At the HISS level, C6H4N2O4 (P21/c) shows a computed band gap of 3.90 eV.
According to PET-OMat-S (machine-learned potential), LiNbIrAl (P-42m, tetragonal) has a formation energy from the elements of -0.55 eV/atom.